First-principles data

When a W atom occupying a Rh lattice site in L12 TaRh3 (1-in-24 replacement) is calculated with HSE12, the density of states within about 0.4 eV of the Fermi level is 0.311 states/eV per atom.

When a neutral O vacancy (site 3 of 4) in Ba2YB2O6Cl (space group P21/m) (48-atom cell, from the pure elements) is calculated with MACE-MPA-0+D3(BJ) (machine-learned potential), the formation energy is 6.17 eV.